First-principles data

1. CsTiSeS2 (P-1), (100) surface, 21.5 Å film: AM05 ionization energy 4.74 eV
2. UB2O6, two-dimensional (2D) nanosheet: HISS ionization energy 10.11 eV
3. trigonal Ca3STe2 (No. 164), (11-20) surface, film 4.3 angstroms in thickness: r2SCAN meta-GGA ionization energy 5.02 eV
4. trigonal IrSF (No. 156), two-dimensional (2D) nanosheet, N = 2 layers: MS2 (remark: doubtful) ionization energy 5.19 eV
5. Cu2HgGeSSe3 (Cm), (010) surface, 16.1 Å film: DFT (PBEsol) ionization energy 5.23 eV
6. orthorhombic Pb4CdS5 (No. 71), (1 0 0) surface, film 8.2 angstroms in thickness: DFT-LDA ionization energy 4.91 eV
7. tetragonal In2GeSTe2 (No. 107), (1 0 0) surface, film 8.4 angstroms in thickness: vdW-DF2 ionization energy 4.65 eV
8. CdZn2Se3, neutral point defect Zn_{Cd} in a sheet, calculated in a cell of 36 atoms: HSEsol ionization energy 6.65 eV
9. monoclinic SrTeO4 (No. 13), (0 1 0) surface, film 12.1 angstroms in thickness: r2SCAN meta-GGA ionization energy 5.81 eV
10. Li2HOCl (P4mm), sheet, 1 layer: DFT-LDA (remark: doubtful) ionization energy 8.71 eV
11. Ca2MgS3 (P-3m1), (11-20) surface, 9.7 Å film: HISS ionization energy 5.38 eV
12. monoclinic K3BP2 (No. 15), (1 1 0) surface, film 6.2 angstroms in thickness: DFT (PBEsol) ionization energy 2.91 eV
13. rhombohedral KUF6 (No. 148), (11-20) surface, film 11.5 angstroms in thickness: HSE06 hybrid DFT ionization energy 8.75 eV
14. tetragonal Cd4ZnSeTe4 (No. 119), (1 0 0) surface, film 6.7 angstroms in thickness: DFT (PBEsol) ionization energy 5.23 eV
15. Pb4SnS3Se2 (Imm2), (100) surface, 8.4 Å film: HSE06 hybrid DFT ionization energy 4.91 eV
16. tetragonal Al2BP2As (No. 119), (1 0 0) surface, film 9.1 angstroms in thickness: r2SCAN meta-GGA ionization energy 5.14 eV